Simulation summary

When one F atom on free-standing graphene with a 21.8° tilt boundary of pentagons and heptagons is calculated with transition-state theory on r2SCAN+rVV10 (remark: not checked against measurements; bonds of the sheet break open; the atom probably desorbs more easily than it passes; rough, by a factor of ten or more; no tunnelling), the log10 of the rate of crossing the barrier through the sheet in s⁻¹ (from where it lands, 25 °C) is -75.6, the log10 of the prefactor for crossing the barrier through the sheet in s⁻¹ (from where it lands, 25 °C) is 12.0, the log10 of the rate of crossing the barrier through the sheet in s⁻¹ (from where it lands, 400 °C) is -26.6 and the log10 of the prefactor for crossing the barrier through the sheet in s⁻¹ (from where it lands, 400 °C) is 12.2.

We ran transition-state theory on rev-vdW-DF2 on r2SCAN+rVV10 geometries on one Br atom on free-standing graphene with a Stone-Wales defect (remark: not checked against measurements; bonds of the sheet break open; the atom probably desorbs more easily than it passes; rough, by a factor of ten or more; no tunnelling) and found that its log10 of the rate of crossing the barrier through the sheet in s⁻¹ (from where it lands, 25 °C) is -112.7 and its log10 of the rate of crossing the barrier through the sheet in s⁻¹ (from where it lands, 400 °C) is -43.7.

When a single fluorine atom on an unsupported h-BN monolayer missing one nitrogen atom (relaxed defect asymmetric between its two sides, one designated the upper) is calculated with transition-state theory on RPBE-D3(0) on r2SCAN+rVV10 geometries (remark: not checked against measurements; only between two bound sites, not for getting free; leaving the opening costs more; rough, by a factor of ten or more; no tunnelling), the log10 of the rate of crossing the barrier through the sheet in s⁻¹ (from where it lands from above, 25 °C) is -52.3 and the log10 of the rate of crossing the barrier through the sheet in s⁻¹ (from where it lands from above, 400 °C) is -16.1.

We ran transition-state theory on RPBE-D3(0) on r2SCAN+rVV10 geometries on one P atom on a free-standing trigonal-prismatic (1H) MoS2 monolayer with one missing S in each face at the closest possible spacing (remark: not checked against measurements; bonds of the sheet break open; only between two bound sites, not for getting free; leaving the opening costs more; rough, by a factor of ten or more; no tunnelling) and found that its log10 of the rate of crossing the barrier through the sheet in s⁻¹ (from where it lands, 25 °C) is -23.5 and its log10 of the rate of crossing the barrier through the sheet in s⁻¹ (from where it lands, 400 °C) is -3.3.

We ran transition-state theory on RPBE-D3(0) on r2SCAN+rVV10 geometries on one Ne atom on free-standing monolayer 1H-MoS2 with a vacancy of one Mo and three of its S neighbours (cut from the upper face) (remark: not checked against measurements; the defect has reconstructed, with an atom moved to another site; rough, by a factor of ten or more; no tunnelling) and found that its log10 of the rate of crossing the barrier through the sheet in s⁻¹ (per opening, from the gas at 1 bar, 25 °C) is -43.3 and its log10 of the rate of crossing the barrier through the sheet in s⁻¹ (per opening, from the gas at 1 bar, 400 °C) is -15.6.